DFT results

Q: What does r²SCAN on HSE06 geometries give for a defect pair of carbon at the aluminum position and the hydrogen interstitial in α-Al₂O₃ (space group R3̄c, rhombohedral) (charge +1, spin 1/2, about C1 symmetry, nucleus: O with 1 C at 1.38 Å and 3 Al at 1.97 to 2.17 Å, 1.38 Å from the atom with the most spin) (remark: this charge is never the stable one)?
A: The quadrupole coupling eQVzz/h of ¹⁷O is -9.09 MHz and the net spin on the atom (in its Voronoi cell) is 0.067 electrons.

Task: estimate the r²SCAN on HSE06 geometries result for cobalt at the indium position in cubic In₂O₃ (charge +1, spin 1/2, on the In site with 6 O at a mean 2.18 Å, about S6 symmetry, nucleus: O with 4 In at 2.12 to 2.24 Å, 4.06 Å from the atom with the most spin, mean of 6 alike).
Answer: quadrupole coupling eQVzz/h of ¹⁷O -1.29 MHz and net spin on the atom (in its Voronoi cell) 0.004 electrons

Task: estimate the HSE06 result for nitrogen at the oxygen position in m-HfO₂ (charge +2, spin 1/2, on the O site with 3 Hf at a mean 2.08 Å, about C1 symmetry, nucleus: O with 3 Hf at 2.06 to 2.15 Å, 2.6 Å from the atom with the most spin) (remark: the sign means little, as η is near 1).
Answer: quadrupole coupling eQVzz/h of ¹⁷O 0.81 MHz and field-gradient asymmetry η 0.95

Q: What does r²SCAN on HSE06 geometries give for phosphorus at the oxygen position in InGaZnO₄ (space group P2/m, monoclinic) (Ga and Zn ordered in rows, charge 0, spin 1/2, on the O site with 2 Ga and 2 Zn at a mean 2.03 Å, about Cs symmetry, nucleus: O with 1 Zn at 1.97 Å and 3 In at 2.15 to 2.17 Å, 3.03 Å from the atom with the most spin) (remark: this charge is never the stable one)?
A: The quadrupole coupling eQVzz/h of ¹⁷O is 1.16 MHz and the net spin on the atom (in its Voronoi cell) is 0.050 electrons.

Q: What does r²SCAN on HSE06 geometries give for carbon at the oxygen position in α-quartz SiO₂ (charge -1, spin 1/2, about C1 symmetry, nucleus: O with 2 Si at 1.59 to 1.65 Å, 2.82 Å from the atom with the most spin)?
A: The quadrupole coupling eQVzz/h of ¹⁷O is -4.78 MHz and the net spin on the atom (in its Voronoi cell) is 0.025 electrons.

Q: What does r²SCAN on HSE06 geometries give for a vacant hafnium site in zircon-type HfSiO₄ (charge +1, spin 1/2, about C1 symmetry, nucleus: O with 1 Si at 1.70 Å and 1 Hf at 2.34 Å, with the most spin) (remark: the state is in doubt)?
A: The quadrupole coupling eQVzz/h of ¹⁷O is -12.9 MHz and the net spin on the atom (in its Voronoi cell) is 0.797 electrons.

Q: What does DD-PBE0 on HSE06 geometries give for a vacancy of Sr in tetragonal SrTiO3 (space group I4/mcm) (charge -1, spin 1/2, about C1 symmetry, nucleus: O with 2 Ti at 1.88 to 2.07 Å and 2 Sr at 2.65 to 2.71 Å, 2.74 Å from the atom with the most spin, mean of 2 alike) (remark: this charge is never the stable one; some of the distortion may be the host's own; the sign means little, as η is near 1)?
A: The quadrupole coupling eQVzz/h of ¹⁷O is -1.06 MHz.

Q: What does r²SCAN on HSE06 geometries give for an oxygen divacancy in HfZrO₄ (space group Pc, monoclinic) (polar orthorhombic phase, Hf and Zr in alternate (001) planes, charge +1, spin 1/2, on the O site with 1 Hf and 2 Zr at a mean 2.11 Å and the O site with 2 Hf and 2 Zr at a mean 2.19 Å, about C1 symmetry, nucleus: O with 2 Hf at 2.06 to 2.11 Å and 1 Zr at 2.11 Å, 3.29 Å from the atom with the most spin)?
A: The quadrupole coupling eQVzz/h of ¹⁷O is 1.05 MHz and the net spin on the atom (in its Voronoi cell) is 0.036 electrons.